Calculated properties

## decomposition of adsorbed MoO(OH) to adsorbed MoO and adsorbed OH on the Mo(110) surface
rev-vdW-DF2 results
remark: this method puts whole depositions too far uphill
energy change of the surface reaction, each species adsorbed on its own: 0.18 eV

## OH-terminated amorphous SiO₂ (4.1 OH nm⁻²), reaction O-H* + Hf(MeCp)2Me(OMe) → O-Hf(MeCp)2Me* + MeOH (Hf(MeCp)2Me(OMe) = methoxo(methyl)bis(methylcyclopentadienyl)hafnium) at a full inhibitor layer of acetic acid (bound by AcOH + OH* → C2H3O2* + H2O; 3.4 per nm²), 1.45 nm² periodic slab model
optB88-vdW//r²SCAN+rVV10 results
remark: not checked against measurements; a spectator ligand has slipped on or left its metal; one patch of a glass that a learned potential made; the slab has a lower form
reaction energy from the separated reactants to the adsorbed products: 0.90 eV
overall reaction energy, separated reactants to separated products: 1.09 eV

## loss of a C atom from CH₃C* to the Ru(0001) surface, leaving CH₃* + C*
optB88-vdW//rev-vdW-DF2 results
remark: not checked against measurements
energy change of the surface reaction, each species adsorbed on its own: 0.40 eV

## the reaction cyclo[CCCH2CH2CH(O)CHCH2CH2]* + O* → cyclo[CCCH2CH2CCH(O)CH2CH2]* + OH* on Ir(211)
rev-vdW-DF2 results
remark: not checked against measurements
energy change of the surface reaction, each species adsorbed on its own: 0.24 eV